Simulation summary

non-crystalline InGaZnO₄ formed by cooling at 3 kelvin per picosecond, Ga atom (bonded to 4 O; 3.99 Å from the defect) at an O vacancy (charge 0; the missing O was bonded to 1 Ga and 2 Zn; nearest metals Zn at 1.5 Å, Ga at 1.7 Å, Zn at 1.9 Å, Zn at 3.2 Å and Zn at 3.5 Å); r2SCAN meta-GGA (remark: not checked against measurements; a learned potential made the glass; with the core hole its sign may differ); initial-state Ga 1s core-level shift (CLS) from the mean Ga binding energy in the defect-free film 0.02 eV; defect-induced initial-state shift in the Ga 1s binding energy of the same atom 0.02 eV
amorphous-phase Ga₂O₃, Ga atom (bonded to 5 O; 3.05 Å from the defect) at an O vacancy (charge 0; the missing O was bonded to 2 Ga; nearest metals Ga at 1.3 Å, Ga at 1.6 Å, Ga at 3.0 Å, Ga at 3.5 Å and Ga at 3.7 Å); r2SCAN meta-GGA (remark: not checked against measurements; a learned potential made the glass; includes a lasting rearrangement of the glass; with the core hole its sign may differ); initial-state Ga 1s core-level shift (CLS) from the mean Ga binding energy in the defect-free film -0.06 eV; defect-induced initial-state shift in the Ga 1s binding energy of the same atom -0.14 eV
a-In–Ga–Zn–O with cation ratio In:Ga:Zn = 1:3:2, Ga atom (bonded to 4 O; 2.70 Å from the defect) at interstitial H (charge -1; as H on metal; nearest metals In at 1.8 Å, Ga at 2.7 Å, Ga at 2.7 Å, Zn at 2.8 Å and Zn at 2.9 Å); r2SCAN meta-GGA (remark: not checked against measurements; a learned potential made the glass; usually not the lowest form at this charge; without the cell's charged background, about 0.2 eV higher per unit of positive charge; with the core hole its sign may differ); initial-state Ga 1s core-level shift (CLS) from the mean Ga binding energy in the defect-free film -0.28 eV; defect-induced initial-state shift in the Ga 1s binding energy of the same atom -0.10 eV